With r2SCAN, we obtain for LaIn₂BiSe₄ [P2/m, #10] a bulk elastic modulus of 37 GPa. With r2SCAN, we obtain for a (110) film of Fe3PtNi2 (about 7 Å thick (on the ordered crystal's own axes)) a magnetic moment of 1.85 μB/atom. Calculations on a free-standing 2D crystal of WMo₂SSe₅ [Cm, #8] (layer count 1) with LDA (remark: doubtful) yield an E_vac − E_CBM of 4.11 eV. Calculations on Hg on the Ga site in Y₅Ir₂Ga [Fmmm, #69] (1 out of 4) with PET-MAD-S 1.6 (machine-learned potential) yield a substitution energy of 0.19 eV.